First-principles data

We ran r2SCAN ΔSCF on r2SCAN+rVV10 geometries on a surface Hf atom (bonded to 4 O, and to Br of the adsorbate; 0.8 Å below the adsorbate-free surface's top heavy atom) beside reacted HBr (split into Br (on Hf) and H (on O)) on pristine (001) facet of m-HfO$_{2}$ (adsorbed at a surface density of 0.95 × 10¹⁴ per cm²) (remark: its lab check passed, but had no case like this; the surface is metastable, as it has a lower form; other products may be lower; less sure for a transition metal in a compound) and found that its core-level Hf 4f7/2 binding-energy shift (relative to the substrate's own line) is -0.07 eV, its initial-state part of the Hf 4f7/2 shift (relative to the substrate's own line) is -0.22 eV and its final-state (screening) part of the Hf 4f7/2 shift (relative to the substrate's own line) is 0.15 eV.